Crystal; Case; Method; Remark; Total energy with respect to the polar structure [meV per 4-atom cell]
monolayer of SnS-type SiGeS2 whose upper sublayer holds Si and S and whose lower sublayer holds Ge and S; polar shift along the rectangular-cell diagonal, fully relaxed; LDA; "not checked against measurements; the gap closes away from the polar form, so it's sensitive to the k-mesh"; 54.98